monoclinic NaYbMnS₃ (P2₁/m, no. 11) was studied in r2SCAN, where its formation energy equals -1.57 eV/atom.
monoclinic NaGd₂WO₆ (C2/m, no. 12) was studied in HSE06, where its sizes of the largest moments within atomic spheres (Gd) equals 6.87 μB and its sizes of the largest moments within atomic spheres (W) equals 0.41 μB.